With DFT-PBEsol, we obtain for FePtNi$_2$ (space group P4/mmm, tetragonal) a bulk modulus of 235 GPa. Calculations on NiAu$_2$Zn$_3$ (space group P4/mmm, tetragonal) with DFT-PBEsol yield a bulk modulus of 151 GPa. Calculations on Li$_2$AgBiS$_4$ (space group I$\bar{4}$2m, tetragonal) with DFT-PBEsol yield a bulk modulus of 38 GPa. With PET-OMat-S (machine-learned potential), we obtain for V$_2$AlC (space group R$\bar{3}$m, rhombohedral) a bulk modulus of 152 GPa. In the lab, V2AlC (MAX phase, P63/mmc) shows a bulk modulus of 201 GPa. With DFT-PBEsol, we obtain for YScPd2 (space group Fm-3m) a bulk modulus of 110 GPa. Calculations on Ti$_6$LiAs$_2$ (space group P$\bar{6}$2m, hexagonal) with DFT-HSE06 yield a bulk modulus of 135 GPa. With PET-MAD-S 1.6 (machine-learned potential), we obtain for HfSnSi$_2$CGe$_3$ (space group Cm, monoclinic) a bulk modulus of 80 GPa. Calculations on Sr$_2$YNbO$_6$ (space group C2/m, monoclinic) with MACE-MPA-0+D3(BJ) (machine-learned potential) yield a bulk modulus of 135 GPa. With MACE-MPA-0+D3(BJ) (machine-learned potential), we obtain for Ga4SeS5 (space group Cm) a bulk modulus of 42 GPa. Calculations on MgCd4SeS4 (space group I-4) with PET-OMAD-S+D3(BJ) (machine-learned potential) yield a bulk modulus of 62 GPa. With HISS, we obtain for chalcopyrite LiGaSe$_2$ a bulk modulus of 42 GPa. With DFT-r2SCAN, we obtain for BaLa$_2$TiO$_6$ (space group R3, rhombohedral) a bulk modulus of 96 GPa. With DFT-PBEsol, we obtain for ordered PdAl$_{0.5}$Ga$_{0.5}$ (space group P4/mmm, tetragonal) a bulk modulus of 168 GPa. With DFT-PBEsol, we obtain for Sc2Ga2InN5 (space group Immm) a bulk modulus of 204 GPa. With DFT-PBEsol, we obtain for Sc$_3$SeS$_2$ (space group Immm, orthorhombic) a bulk modulus of 103 GPa. Calculations on TaMoN$_2$ (space group Pmm2, orthorhombic) with DFT-PBEsol yield a bulk modulus of 366 GPa. With MACE-MPA-0 (machine-learned potential), we obtain for FeMn$_2$Pt$_2$Ni$_4$ (space group Immm, orthorhombic) (remark: not the ground state) a bulk modulus of 172 GPa. With DFT (LDA), we obtain for Ca$_3$SnS$_4$ (space group P4/mmm, tetragonal) a bulk modulus of 66 GPa. Calculations on Ir2CuAl4 (space group R-3m) with DFT-PBEsol yield a bulk modulus of 171 GPa. Calculations on Hf$_5$ZrC (space group Cm, monoclinic) with PET-MAD-S 1.6 (machine-learned potential) yield a bulk modulus of 98 GPa. Calculations on GaAlB2N4 (space group R3m) with DFT-PBEsol yield a bulk modulus of 252 GPa. With MACE-MPA-0 (machine-learned potential), we obtain for Ca$_2$La$_4$Co$_3$Ni (space group Cm, monoclinic) (remark: doubtful: it relaxed to a cell whose proportions differ from the given one's by over 8%) a bulk modulus of 31 GPa. Calculations on HgCd$_2$STe$_2$ (space group C2, monoclinic) with DFT (LDA) yield a bulk modulus of 43 GPa. Calculations on Sn$_2$Si$_8$GeC (space group Cm, monoclinic) with DFT-PBEsol yield a bulk modulus of 87 GPa.